{"formula": "product adduct in the gas-phase ligand-exchange reaction of WH2(O)F2 with AlH3 to give WH3(O)F and AlH2F", "case": "calculated as a singlet", "xc": "ωB97X-V", "length of the additional W-Al bond between the two reactants [Å]": 2.94, "Mayer bond order (MBO) of the additional W–Al bond linking the reactants": 0.20, "length of the additional W-H bond between the two reactants [Å]": 1.87, "Mayer bond order (MBO) of the additional W–H bond linking the reactants": 0.50, "length of the additional F-Al bond between the two reactants [Å]": 1.78, "Mayer bond order (MBO) of the additional F–Al bond linking the reactants": 0.68}